Computed values

## CuPd (No. 221), under (110)[11̄1] shear, all other stress components relaxed
PBEsol results
remark: not checked against measurements; so low a stress is rough, and there may be a later peak; in r2SCAN an instability sets in before the peak
γ_eng at τ_peak: 8.8 %

## GaN (No. 216), under (111)[11̄0] shear, all other stress components relaxed
RPBE results
remark: not checked against measurements
γ_eng at τ_peak: 37 %

## PdSi (No. 62), MnP-type phase, lattice parameters b < a < c, shear deformation in the (101)[010] system with relaxation of the other stresses
r2SCAN results
remark: not checked against measurements
γ_eng at τ_peak: 14 %

## Fe (Im-3m), in shear on (123) along [-1-11], other stresses relaxed
r2SCAN results
remark: not checked against measurements; functionals differ widely for this metal
γ_eng at τ_peak: 18.8 %

## VAl₃ (No. 139), tI8 D0₂₂, shear loading on (001) toward [010], all other stresses relaxed
r2SCAN results
remark: not checked against measurements; in r2SCAN an instability sets in before the peak
γ_eng at τ_peak: 26.8 %

## CrSi₂ (No. 180), C40 phase, pure shear stress on the (112̄1) plane in the [11̄00] direction
PBEsol results
remark: not checked against measurements
γ_eng at τ_peak: 21 %

## Mo₂C (No. 60), ζ-Fe₂N-type, a shortest and b longest, slip plane (010), shear direction [001], other stresses zero
RPBE results
remark: not checked against measurements; in r2SCAN an instability sets in before the peak
γ_eng at τ_peak: 21 %

## GaP (F-43m), in shear on (111) along [-1-12], other stresses relaxed
RPBE results
remark: not checked against measurements
γ_eng at τ_peak: 29.4 %